DFT results

Calculations on NiMo (space group Pm-3m) with MACE-MPA-0 (machine-learned potential) (remark: doubtful: the cell is unstable against strain in DFT) yield an elastic constant C11 of 89.41 GPa, an elastic constant C12 of 255.7 GPa and an elastic constant C44 of 76.42 GPa.
With SevenNet-0 (machine-learned potential), we obtain for RuPdTi2Ge4 (space group Pm) a bulk modulus of 137 GPa.
Calculations on ordered Sn0.25Si0.75O2 (space group P3, No. 143) (biaxially strained by +3% in the (0001) plane, cell otherwise fixed) with DFT-PBEsol yield a hole mass (harmonic mean over directions) of 1.570 m_e, an energy relative to the unstrained cell of 6.304 meV/atom and a mean in-plane stress, positive in tension of 2.970 GPa.
With vdW-DF-cx, we obtain for ordered Ga0.5Al0.5N (space group C2/m, No. 12) a calculated band gap of 1.79 eV.
Calculations on HfPdGe (hafnium palladium germanide) (space group P4/nmm, No. 129) with PET-MAD-S 1.6 (machine-learned potential) yield a lowest optical phonon at the zone centre (negative if imaginary) of 57.19 cm⁻¹.
Calculations on FeCoB (space group Pbcm) (+1.5% uniaxial strain along [001]) with DFT-PBE yield a net moment of 1.01 μB/atom.
Calculations on RuIrSi4 (ruthenium iridium silicide) (space group P4/mmm, No. 123) (ε_biax = +2% in the (110) plane) with PET-OMat-S (machine-learned potential) (remark: doubtful: it relaxed to a cell whose proportions differ from the given one's by over 8%) yield an energy relative to the unstrained cell of 6.978 meV/atom and a mean in-plane stress, positive in tension of 3.684 GPa.
Calculations on Cs2TiCl3Br3 (space group R3m, No. 160) with DFT-HSE06 yield a calculated smallest direct gap of 2.924 eV.
Calculations on Si3C5 (space group P-43m, No. 215) with GFN1-xTB (tight binding) yield a lowest optical phonon at the zone centre (negative if imaginary) of 356.1 cm⁻¹.
With DFT-r2SCAN, we obtain for W4FeNiB4 (space group C2/m) a calculated band gap of 0.00 eV.
Calculations on Li2TiWO6 (space group R3) (+2.4% uniaxial strain along [0001], other dimensions held) with DFT-PBE yield a mean distance to the nearest neighbour of 1.892 Å, a shortest distance from O to its first shell of neighbours of 1.839 Å and a longest distance from O to its first shell of neighbours of 2.274 Å.
Calculations on 2H-CuInO2 (space group P63/mmc, No. 194) with DFT-PBE yield a calculated smallest direct gap of 0.589 eV.